DFT results

elementary step H₂O* → OH* + H* on Rh(211) precovered with 1.7 cyclopentadienyl groups per nm², simulation cell of 1.78 nm² in the surface plane / rev-vdW-DF2 (remark: the search may have missed a lower arrangement of the layer) / breaking O-H bond distance at the TS: 1.54 Å / imaginary frequency of the transition state (magnitude, rigid slab): 756 cm⁻¹ / q_ads(TS), net Bader charge: -0.29 e / ZPE(TS) − ZPE(reactant state): -0.18 eV
CH₃OH(ad) → CH₃O(ad) + H(ad) on EtCp/Ru(10-15) (EtCp precoverage 1.8 × 10¹⁴ cm⁻²), simulation cell of 1.69 nm² in the surface plane / rev-vdW-DF2 / breaking O-H bond distance at the TS: 1.36 Å / imaginary frequency of the transition state (magnitude, rigid slab): 1039 cm⁻¹ / q_ads(TS), net Bader charge: -0.36 e / ZPE(TS) − ZPE(reactant state): -0.20 eV
reaction OH* → H* + O* on Si-terminated Mo₃Si(110) precovered with 17.7 O per nm², simulation cell of 1.35 nm² in the surface plane / rev-vdW-DF2 (remark: the layer has a lower arrangement that the search missed; the barrier may be too high, as the path starts above the reactants' lowest state; the surface itself rearranges; counts from the reactant's rearranged layer; the top may be too high, as its layer is in a higher form than the reactant's; may include a further rebuilding of the surface) / breaking O-H bond distance at the TS: 1.26 Å / imaginary frequency of the transition state (magnitude, rigid slab): 1187 cm⁻¹ / q_ads(TS), net Bader charge: -1.17 e / ZPE(TS) − ZPE(reactant state): -0.15 eV